First-principles data

Crystal; Space group; Method; Remark; Result
LiBaGe2; Pnma, orthorhombic; r2SCAN + SOC; The undoped crystal's own electrons and holes change the coefficient by 10 μV/K or more up to 10²¹ per cm³ at 300 K, up to 10²¹ at 600 K and up to 10²¹ at 900 K, and the second set's often at heavier doping and lower temperature too. Those values hang on the overlap, and on giving electrons and holes the same relaxation time. r2SCAN can close a real gap. HSE06 gives these bands no gap; "intrinsic thermopower at room temperature 1 μV K⁻¹; intrinsic thermopower at 600 K 2 μV K⁻¹; intrinsic thermopower at 900 K 4 μV K⁻¹"
Ba2Ca2BiSbO; I4mm, tetragonal; HSE06 + SOC; -; "Seebeck coefficient Sa of the undoped material at room temperature 14 μV K⁻¹; Seebeck coefficient Sa of the undoped material at 600 K 9 μV K⁻¹; Seebeck coefficient Sa of the undoped material at 900 K 3 μV K⁻¹; thermopower S (undoped, c direction, 300 K) -506 μV K⁻¹; thermopower S (undoped, c direction, 600 K) -389 μV K⁻¹; thermopower S (undoped, c direction, 900 K) -301 μV K⁻¹"